DFT results

Q: What does HSE06 + SOC give for p-type conduction in orthorhombic SrSi2B2O8 [#62] (remark: The holes are so heavy that they may hop rather than move in bands, which the calculation assumes)?
A: The maximum power factor divided by relaxation time at room temperature is 5.9 ×10¹⁰ W/(m K² s), the maximum power factor divided by relaxation time at 600 K is 7.9 ×10¹⁰ W/(m K² s) and the maximum power factor divided by relaxation time at 900 K is 8.5 ×10¹⁰ W/(m K² s).

Q: What does HSE06 + SOC give for n-type carriers in monoclinic ScGeF7 [#11]?
A: The maximum power factor divided by relaxation time at room temperature is 7.6 ×10¹⁰ W/(m K² s), the maximum power factor divided by relaxation time at 600 K is 14 ×10¹⁰ W/(m K² s) and the maximum power factor divided by relaxation time at 900 K is 19 ×10¹⁰ W/(m K² s).